Computed values

HfMo2 (space group Fd-3m) (r2SCAN structure) was studied in HSE06, where its ballistic conductance per area (across the (001) plane) equals 0.575 ×10¹⁵ S/m², its ballistic conductance per area (across the (110) plane) equals 0.582 ×10¹⁵ S/m² and its ballistic conductance per area (across the (111) plane) equals 0.572 ×10¹⁵ S/m².

a 5-atom W cluster on Si(111), with one CH3 on each top Si atom (lowest form found, unreacted with the surface) was studied in rev-vdW-DF2 (remark: the same calculation in r2SCAN+rVV10 missed its lab check), where its energy per atom relative to the bulk metal equals 3.91 eV and its binding energy per atom against free atoms (positive if bound) equals 4.82 eV.